formula, system, method, remark, result
gaseous SnF4(AsH3), name: (arsine)tetrafluorotin, G0W0@ωB97X-D3(BJ)//ωB97X-D3(BJ), not checked against measurements, "vertical ionization energy from occupied level 8 (counted from the HOMO, degenerate levels as one) 22.8 eV; vertical ionization energy from occupied level 9 (counted from the HOMO, degenerate levels as one) 35.6 eV; vertical ionization energy from occupied level 10 (counted from the HOMO, degenerate levels as one) 36.2 eV"
clean (111) surface of platinum, "N atom (bonded to 2 C and Hf, and to Pt of the surface; one of 3 alike) of intact adsorbed HfCp(NMe2)3, θ = 0.94 nm⁻²", r²SCAN on r²SCAN+rVV10 geometries, -, "N Bader charge (ground state) -1.14 e; QTAIM charge of N in the presence of the core hole, including the hole's charge -1.15 e; change in adsorbate Bader electron population from the ground state to the core-hole state (overestimates electron transfer) 0.70"
clean InP(110) surface, "surface P atom (bonded to 3 In, and to Al of the adsorbate; 0.1 Å below the adsorbate-free surface's top heavy atom; one of 2 alike) beside the adsorbed product of the step AlMe3 → AlMe2* + Me*, θ = 0.68 nm⁻²", r²SCAN on r²SCAN+rVV10 geometries, the product may have lower forms, "P Bader charge (ground state) -1.18 e; QTAIM charge of P in the presence of the core hole, including the hole's charge -1.09 e; spread of the P 2p3/2 initial-state shifts across like atoms (highest minus lowest) 0.25 eV"
surface-fluorinated monoclinic HfO2(001) bearing 7.6 bridging fluorine atoms per square nanometer, "surface Hf atom (bonded to 4 O and 2 F, and to P of the adsorbate; 1.0 Å below the adsorbate-free surface's top heavy atom) beside intact adsorbed PH3, θ = 0.95 nm⁻²", PBEsol ΔSCF on r²SCAN+rVV10 geometries, "its lab check passed, but had no case like this; one of several forms of this termination; the surface is metastable, as it has a lower form; its calibration, in a metal, may not carry over; less sure for a transition metal in a compound", "Hf 4f7/2 core-level binding energy (CLBE, from the surface's pre-adsorption vacuum level, aligned to one measured peak) 22.17 eV"
Rh(CH2CHCH2)(CO)2 adsorbed on Rh(111) precovered with 2.0 CH2CHCH2 per nm², 1.01 nm² cell, rev-vdW-DF2, this method missed its lab check on clean surfaces, energy of adsorption (negative = exothermic) -3.21 eV; adsorption energy relative to that on the clean surface (positive = destabilized) 0.06 eV
reaction (Cp)* → cyclo[CCHCHCHCH]* + H* on Si-terminated NiSi2(111) precovered with 5.2 CH3 per nm², surface cell area 1.15 nm², harmonic transition-state theory on RPBE//rev-vdW-DF2, -, "log10 k_f(200 °C) in s⁻¹ -2.0; log10 k_f(300 °C) in s⁻¹ 0.5; log10 k_f(400 °C) in s⁻¹ 2.3; 300 °C reverse rate constant per site at unit coverages, log10(k/s⁻¹) 2.7"
interstitial H near the interface of amorphous Y2O3 on amorphous SiO2, "2.0 Å into the amorphous SiO2 from interface 1, bonded to 1 O at charge +1, bonded to 1 Si at charge -1", TASK, "one site in one model; includes a wider rearrangement of the stack; the H stays a proton, with its electrons on the stack's own atoms; not converged with the cell's size; the same calculation in HSE06 missed its lab check", effective U for charge state 0 -3.62 eV
tetragonal (P42/nmc) ZrO2 with Tb on 12.5% of the cation sites and compensating vacancies on 3.12% of the O sites, "stress-free, one quasi-random Zr28Tb4O62 cell", r²SCAN+rVV10, not checked against measurements; 4f levels left out, calculated band-gap energy (counting any defect levels) 4.42 eV